First-principles data

compound & symmetry & case & method & bulk modulus B [GPa] \\
\hline
SnGe11 & P3m1 & - & GFN1-xTB (tight binding) & 68 \\
ordered Cd$_{0.5}$Zn$_{0.5}$Se & P3m1 & - & PBEsol & 57 \\
Sn$_{2}$GeSiN$_{4}$ & Pmc2$_{1}$ & - & PET-OMAD-S (machine-learned potential) & 125 \\
CdZnAsCl & R3m & - & PET-OMAD-S (machine-learned potential) & 29 \\
Co$_{4}$AlGe$_{3}$ & R3 & - & MACE-MPA-0 (machine-learned potential) & 172 \\
ScIn$_{3}$O$_{6}$ & R3 & - & PBE & 152 \\
Y2GaN3 & I4/mmm & - & PBEsol & 164 \\
Mg$_{2}$SnSiN$_{4}$ & I$\bar{4}$ & - & r2SCAN & 158 \\
MgCr$_{2}$Te$_{4}$ & Fd$\bar{3}$m & at 5 GPa & CHGNet 0.3.0 (machine-learned potential) & 113 \\
KLaHf$_{2}$O$_{6}$ & Pmm2 & - & MACE-MPA-0 (machine-learned potential) & 144 \\
Sr$_{2}$ScTaO$_{6}$ & P4/mmm & - & MACE-MPA-0 (machine-learned potential) & 153 \\
ordered ZnS$_{0.5}$Te$_{0.5}$ & R3m & - & PBE & 53 \\